Task: estimate the r2SCAN-L result for GaAs (P6_3/mmc) (keeping the AlAs lattice).
Answer: electronic density of states near the Fermi level (within about 0.2 eV) 0.387 states/eV per atom and average Fermi velocity 7.677 10⁵ m/s

Task: estimate the DFT-r2SCAN result for V4Re5 (I4/mmm).
Answer: V/N 14.0 Å3/atom

Task: estimate the WC result for La2Al2Pb3Ge (P3m1) (-0.8% strain applied along the [11-20] axis).
Answer: electronic density of states near the Fermi level (within about 0.2 eV) 0.538 states/eV per atom

Task: estimate the DFT-r2SCAN result for WCrFe (Imma).
Answer: V/N 12.3 Å3/atom

Task: estimate the DFT-HSE06 result for InAlPAs (P3m1) (-1.5% uniaxial strain along [1-100]).
Answer: calculated band gap 1.55 eV

Q: What does DFT-PBEsol give for AgTmSe2 (R-3m)?
A: The total magnetic moment per atom is 0.44 μB/atom.

Q: What does DFT-PBEsol give for Fe5Co3PtNi (P4mm) (-1.5% strain applied along the [110] axis)?
A: The mean strain normal to the load axis is 0.550 %.

Task: estimate the DFT-HSE06 result for Ga2Al3P5 (Cm).
Answer: E_form -0.64 eV atom⁻¹

Q: What does MACE-MPA-0 (machine-learned potential) give for Sc2GeO2 (I4/mmm) (remark: without LO-TO splitting)?
A: The highest phonon wavenumber at q = 0 (without LO–TO splitting) is 591 1/cm.

Task: estimate the DFT-r2SCAN result for Ti2BiSb3 (Fmm2) (biaxially strained by +0.5% in the (001) plane).
Answer: electronic density of states near the Fermi level (within about 0.2 eV) 0.307 states/eV per atom, strain energy per atom 0.510 meV atom⁻¹ and direction-averaged in-plane stress σip (positive for tension) 0.851 GPa

Q: What does DFT-r2SCAN give for Co2PdSi2 (P4/mbm)?
A: The electronic density of states near the Fermi level (within about 0.2 eV) is 0.516 states/eV per atom.

Q: What does RPA@r2SCAN give for ZnSe (P6_3/mmc)?
A: The energy relative to the R-3m phase is 156.4 meV atom⁻¹.